{"formula": "diffusion of the substitutional Ag–V_Al complex along the [1-10]-axis Σ3 (111) symmetric tilt grain boundary of IrAl (CsCl type)", "xc": "PBEsol", "remark": "not checked against measurements", "segregation energy relative to the same defect in bulk IrAl (negative = favourable) [eV]": 1.09}